Computed values

Q: What does ωB97M-V//ωB97X-D3(BJ) give for the breakup of the free negative ion NbOBr2⁻ into NbBr2⁻ and O fragments (remark: not checked against measurements; a ground state's spin is unsure)?
A: The dissociation energy at 0 K is 7.92 eV.

Q: What does ωB97M-V//PBE0-D3(BJ) give for the gas-phase reaction RuF3 + SiH4 → RuHF2 + SiH3F (remark: not checked against measurements)?
A: The reaction enthalpy at 298 K is -159.5 kJ mol⁻¹, the ΔrG (298 K, 1 bar) is -162 kJ mol⁻¹, the ΔrG (500 K, 1 bar) is -163 kJ mol⁻¹ and the ΔrG (700 K, 1 bar) is -165 kJ mol⁻¹.

Q: What does ωB97M-V/SMD//B3LYP-D4 give for the cleavage of the B–O bond in the borosilicate glass model cluster B(OH)2–OSi(OH)3 by aqueous F⁻ (3 additional explicit water molecules, 1 M etchant, associative mechanism) (remark: this method missed its lab check)?
A: The gas-phase electronic term ΔE‡_gas of the Gibbs energy of activation at 25 °C is 22.8 kJ mol⁻¹, the implicit solvation term in ΔG‡ (25 °C) is 46.5 kJ mol⁻¹, the ΔZPE‡ at 25 °C is -4.9 kJ mol⁻¹, the ΔH‡_thermal (25 °C, excl. ZPE) is 0.6 kJ mol⁻¹ and the contribution of the entropy of activation to ΔG‡ at 25 °C (−TΔS‡) is -1.5 kJ mol⁻¹.

Task: estimate the ωB97M-V//ωB97X-D3(BJ) result for dissociative electron ionisation of an isolated SeH(CF3) molecule into Se(CF3)⁺, atomic hydrogen and 2 outgoing electrons (remark: not checked against measurements).
Answer: thermochemical threshold at 0 K 13.22 eV

Task: estimate the PBE0-D3(BJ) result for gaseous InH2(vinyl).
Answer: molecular dipole moment 0.63 D, HOMO energy, E_HOMO -7.60 eV, calculated HOMO-LUMO separation 5.81 eV, zero-point energy (ZPE) 138.9 kJ mol⁻¹, S° at T = 298 K 310 J/(mol K) and calculated harmonic wavenumber of the strongest IR absorption band 1810 cm⁻¹

Task: estimate the LAK result for CsAgCl3 (I4/mmm) (r2SCAN structure) (remark: without dispersion, so weakly bound layers or chains may lie too far apart).
Answer: ⟨vF⟩ 4.86 ×10⁵ m/s

Q: What does B2GP-PLYP-D3(BJ)//ωB97X-D3(BJ) give for the gas-phase DEA reaction IrOF + e⁻ → IrF + O⁻ (remark: not checked against measurements; includes a large, rough spin-orbit shift)?
A: The thermochemical threshold at 0 K is 4.78 eV.

Task: estimate the transition-state theory on r2SCAN+rVV10 result for the reaction BuSH → C4H9S* + H* (by C-H scission; BuSH = butanethiol) on Ru (10-10), bare (0.92 nm² supercell, gas pressure 10 Pa) (remark: this method missed its lab check on sticking probabilities; assumes that the H is carried off; its electronic state is in doubt; r2SCAN+rVV10's magnetism here may be an artefact; with estimated vibrations).
Answer: log₁₀ of the net reaction rate per surface site (s⁻¹) at 150 °C, side reactions ignored 4.4, log₁₀ of the net reaction rate per surface site (s⁻¹) at 250 °C, side reactions ignored 4.4, log₁₀ of the net reaction rate per surface site (s⁻¹) at 350 °C, side reactions ignored 4.3 and log₁₀ of the net reaction rate per surface site (s⁻¹) at 450 °C, side reactions ignored 4.3